First-principles data

crystal, symmetry, system, functional, remark, result
Er2Co7B3, "P6/mmm, no. 191", -, DFT-r2SCAN, -, percent spin polarization at the Fermi level excluding 4f moments -42
In4GeS4, "Pa-3, no. 205", free holes, r²SCAN+SOC, -, highest power factor normalised by the relaxation time at 300 K 8.9 ×10¹⁰ W/(m K² s); highest power factor normalised by the relaxation time at 600 K 15 ×10¹⁰ W/(m K² s); highest power factor normalised by the relaxation time at 900 K 17 ×10¹⁰ W/(m K² s)
CoP2O7, "P21, no. 4", -, r²SCAN+U, -, energy separation to the next valence band of the same spin 0.00 eV
GdCu3Mn4O12, Im-3, -, DFT-r2SCAN, -, T_Curie 304 K; TMF 345 K; Weiss temperature 93 K; magnon bandwidth W 91 meV
Sc8RuGa2, C2/m, -, DFT-r2SCAN, -, T_Curie 159 K
AuAlTe2, "Cc, no. 9", 197Au nuclear gamma resonance (NGR) spectrum, r²SCAN+rVV10, -, Au Mössbauer ΔEQ 4.09 mm/s; EFG tensor eigenvalue Vzz for Au 38.0 ×10²¹ V/m²; ηQ(Au) 0.29
CoPt3 on gallium nitride (000-1), -, -, DFT-r2SCAN, -, interface energy 0.80 J m⁻²
Ba2LaTaO6, C2/m, "Gd on La's site, in the growth that favours it most", r²SCAN with HSE06 band edges, further charges may be stable, formation energy with the Fermi level at midgap 0.15 eV
Cs2AgInCl6 double perovskite, -, on the r2SCAN+rVV10 structure, G₀W₀@PBE, -, calculated band-gap energy 3.01 eV
Zr3AuZn3, Imm2, 197Au Mössbauer spectrum, DFT-r2SCAN, -, Au Mössbauer ΔEQ 3.82 mm/s; EFG tensor eigenvalue Vzz for Au 35.9 ×10²¹ V/m²; ηQ(Au) 0.13
La4FeGe, P-1, -, DFT-r2SCAN, -, total magnetic moment per atom 0.00 μ_B/atom
Sc11Nb3O24, "P1, no. 1", Sc self-interstitial, r²SCAN with HSE06 band edges, further charges may be stable, Ec − ε(3+/2+) 0.95 eV; Ec − ε(2+/+) 0.30 eV
brannerite-type MgV2O6, -, "Si incorporated on the vanadium sublattice, in the growth that favours it most", r²SCAN with HSE06 band edges, -, formation energy with the Fermi level at midgap 2.21 eV
amorphous Al0.7Sc0.3O1.29N0.14 on GaN, -, -, DFT-r2SCAN, a learned potential made the glass, gate insulator density ρ_ins 3.286 g/cm^3; gate dielectric optical permittivity ε_opt 3.414
CaZn2(OH)6·2H2O, "P21/c, no. 14", -, DFT-r2SCAN, -, Fröhlich electron-phonon coupling parameter for holes 7.60
BaAl2Si2, "Pnma, no. 62", -, HSE06+SOC, -, intrinsic S at 300 K 7 μV/K
VZn2, "I4/mmm, no. 139", -, r²SCAN+SOC, -, anisotropy constant K 0.013 MJ/m³; MAE 0.0034 meV per magnetic atom
La2VN3, C2/c, -, DFT-r2SCAN, -, "ωp 1.57 eV; rms electron group velocity at EF 2.28 ×10⁵ m/s; ρ0λ product 48.6 ×10⁻¹⁶ Ω m²; ħω_p,min 0.98 eV; Drude plasma energy (maximum over directions) 1.83 eV; ρ × λ (best axis) 36.5 ×10⁻¹⁶ Ω m²"
4H-SiC–Sr0.7Al0.3O0.84N0.21 interface, -, -, r²SCAN with hybrid band edges, a learned potential made the glass; this method failed a lab check: barrier for electrons, conduction band offset (barrier for electrons) -0.354 eV
NpOs2, "Fd-3m, no. 227", 189Os nuclear gamma resonance (NGR) spectrum, DFT-r2SCAN, -, electric quadrupole interaction parameter eQV_zz for osmium -17.89 mm/s; EFG tensor eigenvalue Vzz for Os -25.1 ×10²¹ V/m²; ηQ(Os) 0.00
Sc3PtZn, "Cmcm, no. 63", -, DFT-r2SCAN, -, AFM ordering temperature (TN) 173 K; speed of the fastest magnons 11 km/s
In6SnBi, "P4/mmm, no. 123", -, DFT-r2SCAN, -, energy above the convex hull 90 meV per atom
La4Ir2F, "Fd-3m, no. 227", -, DFT-r2SCAN, -, EFG tensor eigenvalue Vzz for Ir 0.93 ×10²¹ V/m²; ηQ(Ir) 0.00
Sr2Cu2ZnO2S2, "I4/mmm, no. 139", "neutral vacant Zn site, Zn-rich", DFT-r2SCAN, -, unrelaxed E_form 3.67 eV